DFT results

formula & case & method & remark & result \\
\hline
MoCl5 adsorbed on Ru(0001)-(2×2)-O with 0.25 ML O in hcp hollows & coverage 0.99 per nm², intact & vdW-DF2 & at best metastable, as a reacted form is lower in r2SCAN+rVV10 & shortest Mo(adsorbate)-O(surface) bond length 2.10 Å \\
MoF6 adsorbed on bare α-Al2O3(0001) & coverage 0.73 per nm², intact & r2SCAN+rVV10 & partly dissociated, with a bond stretched by over 18%; at best metastable, as a reacted form is lower in r2SCAN+rVV10; a bond of the surface opens & shortest Mo(adsorbate)-O(surface) bond length 1.83 Å; shortest F(adsorbate)-Al(surface) bond length 1.72 Å; largest Mo-F bond length change, adsorbed minus free molecule 0.450 Å \\
MoO2Cl2 adsorbed on Si(100)-(2×1), with one OH and one H on each dimer, and every OH on the same side of the row & coverage 0.85 per nm², intact & r2SCAN+rVV10 & at best metastable, as a reacted form is lower in r2SCAN+rVV10 & shortest Mo(adsorbate)-O(surface) bond length 2.26 Å; shortest hydrogen bond donated by surface O-H groups, H···O distance 1.90 Å; largest Mo-Cl bond length change, adsorbed minus free molecule 0.072 Å; largest Mo-O bond length change, adsorbed minus free molecule 0.019 Å \\
Mo(C6H6)2 adsorbate on a clean RuO2(110) substrate & coverage 0.85 per nm², intact & r2SCAN+rVV10 & partly dissociated, with a bond stretched by over 18%; the slab's magnetism is unchecked; the slab's magnetism is probably much exaggerated; at best metastable, as a reacted form is lower in r2SCAN+rVV10 & shortest Mo(adsorbate)-O(surface) bond length 1.82 Å; shortest C(adsorbate)-O(surface) bond length 1.42 Å; largest Mo-C bond length change, adsorbed minus free molecule 2.563 Å; largest change in C–C bond distance upon adsorption 0.102 Å; largest C-H bond length change, adsorbed minus free molecule 0.019 Å \\
MoO2Cl2 on the clean rutile TiO2(110) surface & coverage 0.87 per nm², intact & r2SCAN+rVV10 & at best metastable, as a reacted form is lower in r2SCAN+rVV10 & shortest Mo(adsorbate)-O(surface) bond length 1.90 Å; shortest O(adsorbate)-Ti(surface) bond length 1.82 Å; largest Mo-O bond length change, adsorbed minus free molecule 0.222 Å; largest Mo-Cl bond length change, adsorbed minus free molecule 0.072 Å \\
Mo(NMe2)4 adsorbed on Mo(110), with half a layer of O in threefold hollows (2×1) & coverage 0.89 per nm², intact & vdW-DF2 & - & shortest Mo(adsorbate)-O(surface) bond length 2.19 Å \\